Computed values

Compound, Symmetry, Case, Functional, Remark, Energy of formation [eV]
HfMgRh4Zn2, P4/mmm, "neutral rhodium-on-magnesium antisite, 32-atom cell, chemical potentials of the pure elements", PET-OMat-S (machine-learned potential), -, 1.7
Al2Cu2HfPd2Zr, P-4m2, "neutral aluminum-on-copper antisite, 32-atom cell, chemical potentials of the pure elements", DFT-PBEsol, -, 0.0
C6NbTa4Ti, P3m1, "neutral tantalum-on-niobium antisite, 48-atom cell, chemical potentials of the pure elements", r2SCAN+rVV10, -, -0.2
Al2CaMg2N4, Cm, "neutral calcium-on-magnesium antisite (4-fold site), 27-atom cell, chemical potentials of the pure elements", MACE-MPA-0 (machine-learned potential), -, 0.8
Cd3Mg3S2Se4, P3m1, "neutral selenium-on-sulfur antisite (next to 4 Mg), 36-atom cell, chemical potentials of the pure elements", DFT (LDA), doubtful: it includes the strain energy of another functional's geometry, 0.4
MnC6N6H8O2, C2/m, "neutral vacant hydrogen site (site 3 of 3), 46-atom cell, chemical potentials of the pure elements", rVV10, -, 2.1
AsI6MnTl, P312, "neutral manganese interstitial, 27-atom cell, chemical potentials of the pure elements", DFT-PBEsol, -, 0.9
Y6ScInN8, P2/m, "neutral Sc interstitial, 32-atom cell, from the pure elements", DFT (LDA), doubtful: it includes the strain energy of another functional's geometry, 2.8
CsFeMo2O8, P-3, "neutral vacant oxygen site (4-fold site), 36-atom cell, chemical potentials of the pure elements", AM05, not the ground state; doubtful: it includes the strain energy of another functional's geometry, 4.2
AlGa5Sn, P4/mmm, "neutral carbon interstitial, 28-atom cell, chemical potentials of the pure elements", PET-OMAD-S (machine-learned potential), -, 4.3
HfNbSi6Ti, Cm, "neutral vacant silicon site (next to 4 Hf, 4 Si and 1 Ti), 36-atom cell, chemical potentials of the pure elements", DFT-HSE06, doubtful: it includes the strain energy of another functional's geometry, 1.8
CdPb4S5, Immm, "neutral lead interstitial, 30-atom cell, chemical potentials of the pure elements", DFT-HSE06, doubtful: it includes the strain energy of another functional's geometry, 2.3
Sr2N2Cl, C2/c, "neutral Cl-on-N antisite, 30-atom cell, from the pure elements", PET-OMat-S (machine-learned potential), -, 0.7
Ga5In3Sb8, P-4m2, "neutral vacant indium site (site 1 of 2), 32-atom cell, chemical potentials of the pure elements", PBEsol+D3, doubtful: it includes the strain energy of another functional's geometry, 1.7
Hf3Si2, P4/mbm, "neutral hafnium interstitial, 30-atom host supercell, Hf-rich regime", TM, doubtful: it includes the strain energy of another functional's geometry, 5.5
SSnTe, Imma, "neutral vacant tellurium site, 36-atom cell, chemical potentials of the pure elements", WC, doubtful: it includes the strain energy of another functional's geometry, 0.7
Ga3MgSn4Sr2, C222, "neutral vacant tin site (site 2 of 3), 30-atom cell, chemical potentials of the pure elements", DFT-r2SCAN, doubtful, 0.1
AlIn2Sc5, I4/mmm, "neutral vacant indium site, 32-atom cell, chemical potentials of the pure elements", vdW-DF2, doubtful: it includes the strain energy of another functional's geometry, 1.1
Au2Ca2PSb, P3m1, "neutral vacant calcium site (site 2 of 2), 24-atom cell, chemical potentials of the pure elements", DFT-PBEsol, doubtful, 2.9
Hg3Se2Te2Zn, R3m, "neutral vacant mercury site (site 3 of 3), 32-atom cell, chemical potentials of the pure elements", SevenNet-0+D3(BJ) (machine-learned potential), -, 0.4
Al3Ir2La, Cmcm, "neutral iridium-on-aluminum antisite (5-fold site), 24-atom cell, chemical potentials of the pure elements", PET-OMat-S (machine-learned potential), -, 1.0
Co2Hf5Sb, Fmmm, "neutral hafnium-on-cobalt antisite, 32-atom cell, chemical potentials of the pure elements", DFT-r2SCAN, -, 2.4
W2Mo2GeSi7, P4mm, "neutral W vacancy (next to 4 Ge and 6 Si), 48-atom cell, from the pure elements", r2SCAN+SOC, doubtful: it includes the strain energy of another functional's geometry, 3.1
Ga4P2AsSb, Pm, "neutral Sb-on-As antisite, 32-atom cell, from the pure elements", DFT-r2SCAN, -, 0.7
InAl5As5Sb, Cm, "neutral H interstitial, 36-atom cell, from the pure elements", DFT-PBEsol, -, 1.1
Ga6InP3Sb4, Cm, "neutral antimony-on-gallium antisite (site 1 of 6), 42-atom cell, chemical potentials of the pure elements", DFT-PBEsol, -, 1.5
As2In3P, P6_3mc, "neutral vacant arsenic site (site 1 of 2), 36-atom cell, chemical potentials of the pure elements", DFT (LDA), doubtful: it includes the strain energy of another functional's geometry, 2.6
BaGeMg4Si2, P4/mmm, "neutral vacant barium site, 32-atom cell, chemical potentials of the pure elements", DFT-PBEsol, -, 3.2
CoC4N2H4Cl2, -, "neutral N-on-C antisite in a sheet, 26-atom cell, from the pure elements", DFT-HSE06, doubtful, 1.1
Ta2O5 (tantala), Pbam, "neutral vacant oxygen site (site 1 of 3), 28-atom host supercell, O-rich regime", DFT-PBEsol, -, 6.1
AgNTi2Zr, P4/mmm, "neutral nitrogen interstitial, 30-atom cell, chemical potentials of the pure elements", DFT-r2SCAN, -, -2.8
Ge5Si, R32, "neutral lithium interstitial, 48-atom host supercell, Ge-rich regime", DFT-HSE06, doubtful: it includes the strain energy of another functional's geometry, 0.5